Computed values

Calculations on Nb2Rh [P42/mnm] with r2SCAN yield a total magnetic moment per atom of 0.0 Bohr magnetons per atom.
With r2SCAN, we obtain for Ag2FeSe4Si [Pmn21] a total magnetic moment per atom of 0.0 Bohr magnetons per atom.